hydroxylated m-ZrO2(-111) surface with terminal OH, bridging OH and H2O coverages of 2.3, 2.3 and 2.3 nm⁻², surface Zr atom (bonded to 6 O and H; 2.0 Å below the adsorbate-free surface's top heavy atom) beside the adsorbed product of the step O-H* + SiH3(NiPr2) → O-SiH3* + HNiPr2, θ = 0.75 nm⁻² / HSE06 ΔSCF on r2SCAN+rVV10 geometries (remark: its lab check passed, but had no case like this; its calibration, in a metal, may not carry over; the product may have lower forms; less sure for a transition metal in a compound) / Zr 3d5/2 core-level binding energy (CLBE, from the surface's pre-adsorption vacuum level, aligned to one measured peak): 186.47 eV
gaseous Pd(OH)(dmap), name: (1-dimethylamino-2-propoxo)(hydroxo)palladium / ωB97M-V//ωB97X-D3(BJ) / singlet-to-triplet electronic energy change: 0.50 eV
Zr adatom on a free-standing 1T-SnS2 monolayer with a nearest-neighbour S divacancy across the layer, one vacancy in the top and one in the bottom face / RPBE on r2SCAN+rVV10 geometries (remark: not checked against measurements; a trap on the path costs more to leave) / permeation barrier across the sheet, referenced to the landing site: 1.34 eV
Hf0.5Zr0.5O2/SiO2 on Si(001), O atom (bonded to 1 H at 0.98 Å, 2 Hf at 2.19 to 2.48 Å and 1 Zr at 2.32 Å; bonded to the added H; 2.1 Å into the amorphous Hf0.5Zr0.5O2 from the SiO2/Hf0.5Zr0.5O2 interface nearest the channel's lower face) at interstitial H (charge +1; 1.4 Å into the amorphous Hf0.5Zr0.5O2 from the SiO2/Hf0.5Zr0.5O2 interface nearest the channel's lower face) in a stack / PBEsol ΔSCF on HSE06 geometries (remark: atoms' shifts narrowly missed their lab check; one small model of the interface; a final state kept from drawing electrons into an empty level; without the defect, a final state kept from drawing electrons into an empty level) / ΔEB(O 1s) relative to the same atom in the defect-free system: 1.70 eV / contribution of initial-state effects to the oxygen 1s XPS shift compared with the same atom without the defect: 0.88 eV / screening part of the defect-induced O 1s core-level shift (same atom, with vs. without the defect): 0.82 eV
orthorhombic Ni2Si (dinickel silicide) in Pnma, Br interstitial defect (Br_i), lowest-energy site, Br referenced to HBr with H2 as by-product / r2SCAN+rVV10 on rescaled r2SCAN geometries (remark: not checked against measurements; the whole cell distorts with the interstitial, so it may depend much on the cell's size; the small cell strains the interstitial, raising its energy) / energy of solution ΔE_sol (ZPE not included): 8.03 eV / solution energy with zero-point vibrational energy (ZPVE) evaluated at the r2SCAN level: 8.03 eV
clean wurtzite ZnO(10-10), surface Zn atom (bonded to 3 O, and to O of the adsorbate; level with the adsorbate-free surface's top heavy atom) beside the adsorbed product of the step MeOH → OMe* + H* (MeOH dissociates at a bond to H), θ = 0.75 nm⁻² / HSE06 ΔSCF on r2SCAN+rVV10 geometries (remark: the product may have lower forms) / Zn 2p3/2 BE shift from the substrate signal: 0.64 eV
reaction HCl* → Cl* + H* on Si-terminated PtSi(011) (axes b < a < c) precovered with 6.3 Cl per nm², A = 1.58 nm² / r2SCAN+rVV10//rev-vdW-DF2 (remark: the same calculation in rev-vdW-DF2 missed its lab check on clean surfaces' barriers; the surface itself rearranges) / activation energy (Ea) relative to the adsorbed reactant state: 0.69 eV / ETS relative to the gas-phase reactant: 0.52 eV / ETS(covered) − ETS(clean), both relative to the gas phase: 0.68 eV
ZB indium(III) arsenide, Mg interstitial defect (Mg_i), defects of charge +2, ignoring scattering from mobile carriers / HSE06 (partly with r2SCAN force constants) + T-matrix and Boltzmann transport (remark: the same calculation in r2SCAN missed its lab check on dopants that give free carriers; the defect's scattering is probably a little low) / threshold defect concentration (10% decrease in lattice thermal conductivity κ_lat, 300 K): 1.9e+19 cm^-3 / threshold defect concentration (50% decrease in lattice thermal conductivity κ_lat, 300 K): 3.4e+20 cm^-3
gas-phase dissociative electron attachment e⁻ + Pd(NH2)(hfac) → Pd(hfac) + NH2⁻, hfac: hexafluoroacetylacetonato / r2SCAN-D4//ωB97X-D3(BJ) (remark: not checked against measurements) / thermochemical threshold at 0 K: 1.71 eV
a bilayer of GaSe-type Ga2SeTe (Te-Ga-Ga-Se from the bottom) on GaSe-type Ga2SeTe (Se-Ga-Ga-Te from the bottom) sliding from AbbA BccB to AbbA CaaC stacking, sites lettered from the bottom, anions in capitals / rev-vdW-DF2 (remark: not checked against measurements) / lattice constant a (taken from the isolated layer and kept fixed): 3.945 angstrom / shift in the vacuum electrostatic potential step, Δ(V_above − V_below): 74.9 mV / switchable 2D polarisation (half the magnitude of the change in vertical dipole per unit area): 0.332 pC/m / monolayer (1L) 2D stiffness C11: 63.9 N/m / monolayer (1L) 2D stiffness C12: 13.8 N/m
a-In–Ga–Zn–O with cation ratio In:Ga:Zn = 2:1:2, In atom (neighbours O at 2.09, 2.12, 2.18 and 2.18 Å; H at 1.81 Å; nearest metal Zn at 2.87 Å; 1.81 Å from the defect) at interstitial H (charge -1; as H on metal; nearest metals In at 1.8 Å, Zn at 1.9 Å, Ga at 2.7 Å, Zn at 2.8 Å and In at 3.6 Å) / DFT-r2SCAN (remark: not checked against measurements; a learned potential made the glass; usually not the lowest form at this charge; includes a lasting rearrangement of the glass; without the cell's charged background, about 0.2 eV higher per unit of positive charge; with the core hole its sign may differ) / In 1s binding energy shift without final-state effects, relative to the In average in the defect-free film: 0.21 eV / In 1s binding energy shift in the initial-state approximation, relative to the same atom without the defect: 0.06 eV
bare Pt(111) surface, ordered monolayer of the sulfonic acid C12H26O3S (R-SO3H → RSO3* + ½ H2, R = dodecyl), packing density 5 molecules/nm², 1 per supercell / rev-vdW-DF2 (remark: includes a rearrangement of the surface) / gauche defect count of the molecular tails: 0 per cell / average number of bonds to the surface: 2 per molecule / average O–Pt bond length (molecule–surface): 2.19 angstrom